Computed values

Ba1 Ca1 S2 (R3̄m), lattice fixed to that of SrCaS₂; DD-PBE0; calculated band gap: 3.20 eV
alpha-SnS (Pnma), at 3 GPa; PBE0-1/3; calculated band gap: 1.94 eV [measured: SnS (herzenbergite, Pnma) at ambient pressure: band gap 1.1 eV (indirect)]
hexagonal boron nitride, shear strain of +3% between the [0001] and [11̄00] directions; GW (G₀W₀@HSE06); calculated band gap: 6.44 eV [measured: unstrained BN (hexagonal, P63/mmc): band gap 6.4 eV (approximate)]
Mo8 W1 (I4/mmm), (100) in-plane biaxial strain of +2.4%; r2SCAN meta-GGA; calculated band gap: 0.00 eV
Ba2 Br5 (Ibam), (001) in-plane biaxial strain of -0.75%; r2SCAN+SOC; calculated band gap: 0.00 eV
H1 Mg1 Ra1 Sb1 (P3m1); DD-r2SCANH; calculated band gap: 2.74 eV
Mo3 Rh1 Ti4 (Pmmm); BEEF-vdW; calculated band gap: 0.00 eV
Se1 Te1 Zn2 (P4̄m2); DD-RSH-CAM; calculated band gap: 2.18 eV [measured: ZnSe0.5Te0.5 (alloy, F-43m): band gap 2.12 eV]
Mo2 Te8 Ti1 W1 (Pmm2); HSE06 hybrid DFT; calculated band gap: 0.00 eV
In1 Mg1 Zr2 (Cmmm); HSE06 hybrid DFT; calculated band gap: 0.00 eV
As1 B1 In1 N1 (R3m), shear strain of +3% between the [11̄00] and [0001] directions; r2SCAN meta-GGA; calculated band gap: 0.00 eV
2H-WSe2 (P63/mmc), -2% uniaxial strain along [0001]; GFN1-xTB (tight binding); calculated band gap: 1.12 eV [measured: unstrained WSe2 (layer-type, P63/mmc): band gap 1.2 eV]
MgSiF6 (Fm-3m); r2SCAN meta-GGA; calculated band gap: 8.56 eV
Cu3 S2 Ta1 Te2 (Cmm2), under 2 GPa pressure; HSE12s; calculated band gap: 1.79 eV
RbPtO6I (P312), -0.8% biaxial strain in the (11-20) plane; N12-SX; calculated band gap: 3.92 eV
Mg1 Pb4 S3 Se2 (Imm2); TASK; calculated band gap: 1.37 eV
Ge2 Hf1 O8 Pb1 (Pmmm), lattice fixed to that of HfSnGe₂O₈; AM05; calculated band gap: 0.88 eV
BeO (beryllium oxide) (F4̄3m); r2SCAN0; calculated band gap: 10.03 eV [measured: BeO (P63mc): band gap 10.59 eV (ground-state structure, not zinc-blende; at Γ)]
Pb2NH (P-3m1); HSE06 hybrid DFT; calculated band gap: 0.00 eV
Bi2 Ge1 Te4 (R3̄m); DD-r2SCANH; calculated band gap: 0.90 eV [measured: band gap 0.18 eV]
Nb2Au3 (Immm); HSEsol; calculated band gap: 0.00 eV
Al6As5Sb (P3m1), -1.5% biaxial strain in the (0001) plane; PBE0-1/3; calculated band gap: 2.03 eV
V2Al (Cmcm), at 6 GPa; HSE06 hybrid DFT; calculated band gap: 0.00 eV
S8 Sc3 Y1 (P1); HSE06 hybrid DFT; calculated band gap: 2.48 eV